Simulation summary

Task: estimate the r²SCAN result for Dy₂Al [Pnma].
Answer: unscreened plasma energy of the conduction electrons 2.47 eV, lowest bare plasma energy over all polarisations 2.16 eV, lowest volume plasmon energy E_p 13.08 eV, solar absorptivity of the opaque material 44 %, daylight transmission at 10 nm thickness 25 % and energy width ΔE of the hyperbolic window 0.00 eV

Task: estimate the r²SCAN result for MgIr2Cu [C2/m].
Answer: unscreened plasma energy of the conduction electrons 4.85 eV, lowest bare plasma energy over all polarisations 2.88 eV, lowest volume plasmon energy E_p 15.04 eV, plasmonic quality factor −ε_1/ε_2 at 633 nm 0.22, solar absorptivity of the opaque material 38 % and daylight transmission at 10 nm thickness 19 %

Task: estimate the r²SCAN result for PtAu5Zn8 [I-4].
Answer: unscreened plasma energy of the conduction electrons 5.94 eV, lowest bare plasma energy over all polarisations 5.79 eV, lowest volume plasmon energy E_p 11.70 eV, plasmonic quality factor −ε_1/ε_2 at 633 nm 1.5, solar absorptivity of the opaque material 19 % and daylight transmission at 10 nm thickness 22 %

Q: What does r²SCAN give for Zn₆GaAl₁₂ [R3̄]?
A: The unscreened plasma energy of the conduction electrons is 9.77 eV, the lowest bare plasma energy over all polarisations is 9.68 eV, the lowest volume plasmon energy E_p is 15.21 eV, the plasmonic quality factor −ε_1/ε_2 at 633 nm is 1.0, the solar absorptivity of the opaque material is 11 % and the daylight transmission at 10 nm thickness is 7 %.

Q: What does r²SCAN give for Sc₄Cu₂ZnGa [R3̄m]?
A: The unscreened plasma energy of the conduction electrons is 4.19 eV, the lowest volume plasmon energy E_p is 13.48 eV, the solar absorptivity of the opaque material is 49 %, the daylight transmission at 10 nm thickness is 34 %, the energy width ΔE of the hyperbolic window is 0.00 eV and the average interband ε₂ between 800 and 2500 nm is 11.

Q: What does r²SCAN give for Ir₂ZnIn₄ [R3̄m]?
A: The unscreened plasma energy of the conduction electrons is 4.99 eV, the lowest bare plasma energy over all polarisations is 4.48 eV, the lowest volume plasmon energy E_p is 13.36 eV, the plasmonic quality factor −ε_1/ε_2 at 633 nm is 0.34, the solar absorptivity of the opaque material is 38 % and the daylight transmission at 10 nm thickness is 30 %.

Q: What does r²SCAN give for La2Ni2Pd [P4/mbm]?
A: The unscreened plasma energy of the conduction electrons is 3.50 eV, the lowest bare plasma energy over all polarisations is 3.24 eV, the lowest volume plasmon energy E_p is 11.18 eV, the plasmonic quality factor −ε_1/ε_2 at 633 nm is 0.07, the solar absorptivity of the opaque material is 41 % and the daylight transmission at 10 nm thickness is 22 %.

Q: What does r²SCAN give for Pd12GeBi3 [P4/mmm]?
A: The unscreened plasma energy of the conduction electrons is 3.62 eV, the lowest bare plasma energy over all polarisations is 3.26 eV, the plasmonic quality factor −ε_1/ε_2 at 633 nm is 0.15, the solar absorptivity of the opaque material is 38 %, the daylight transmission at 10 nm thickness is 14 % and the energy width ΔE of the hyperbolic window is 0.00 eV.

Task: estimate the r²SCAN result for Mg₆Pt₂Ag [P3̄m1].
Answer: unscreened plasma energy of the conduction electrons 6.45 eV, lowest bare plasma energy over all polarisations 5.91 eV, lowest volume plasmon energy E_p 12.71 eV, plasmonic quality factor −ε_1/ε_2 at 633 nm 0.70, solar absorptivity of the opaque material 27 % and daylight transmission at 10 nm thickness 29 %

Task: estimate the r²SCAN result for W2RhIr2B5 [Imm2].
Answer: unscreened plasma energy of the conduction electrons 4.12 eV, lowest bare plasma energy over all polarisations 3.33 eV, solar absorptivity of the opaque material 43 %, daylight transmission at 10 nm thickness 20 %, energy width ΔE of the hyperbolic window 0.00 eV and average interband ε₂ between 800 and 2500 nm 38

Q: What does r²SCAN give for Pd₄Au₃Ga₂ [C2/m]?
A: The unscreened plasma energy of the conduction electrons is 5.96 eV, the lowest bare plasma energy over all polarisations is 4.19 eV, the plasmonic quality factor −ε_1/ε_2 at 633 nm is 0.65, the solar absorptivity of the opaque material is 34 %, the daylight transmission at 10 nm thickness is 35 % and the energy width ΔE of the hyperbolic window is 0.00 eV.

Q: What does r²SCAN give for LaPt₂ZnGa [I4̄m2]?
A: The unscreened plasma energy of the conduction electrons is 5.40 eV, the lowest bare plasma energy over all polarisations is 4.33 eV, the lowest volume plasmon energy E_p is 13.19 eV, the plasmonic quality factor −ε_1/ε_2 at 633 nm is 0.88, the solar absorptivity of the opaque material is 36 % and the daylight transmission at 10 nm thickness is 46 %.

Task: estimate the r²SCAN result for Ti₄GeC₂As [P6̄m2].
Answer: unscreened plasma energy of the conduction electrons 3.35 eV, lowest bare plasma energy over all polarisations 2.47 eV, lowest volume plasmon energy E_p 20.38 eV, solar absorptivity of the opaque material 46 %, daylight transmission at 10 nm thickness 27 % and energy width ΔE of the hyperbolic window 0.00 eV

Q: What does r²SCAN give for CuAu₅Al₄ [Immm]?
A: The unscreened plasma energy of the conduction electrons is 6.67 eV, the lowest bare plasma energy over all polarisations is 5.73 eV, the lowest volume plasmon energy E_p is 13.03 eV, the plasmonic quality factor −ε_1/ε_2 at 633 nm is 0.44, the solar absorptivity of the opaque material is 29 % and the daylight transmission at 10 nm thickness is 22 %.

Q: What does r²SCAN give for LaNiZn [P6̄2m]?
A: The unscreened plasma energy of the conduction electrons is 3.60 eV, the lowest bare plasma energy over all polarisations is 3.17 eV, the lowest volume plasmon energy E_p is 12.26 eV, the plasmonic quality factor −ε_1/ε_2 at 633 nm is 0.22, the solar absorptivity of the opaque material is 36 % and the daylight transmission at 10 nm thickness is 24 %.

Q: What does r²SCAN give for Cu₅Au₇Sn [Imm2]?
A: The unscreened plasma energy of the conduction electrons is 5.19 eV, the lowest bare plasma energy over all polarisations is 4.57 eV, the plasmonic quality factor −ε_1/ε_2 at 633 nm is 0.96, the solar absorptivity of the opaque material is 25 %, the daylight transmission at 10 nm thickness is 29 % and the energy width ΔE of the hyperbolic window is 0.00 eV.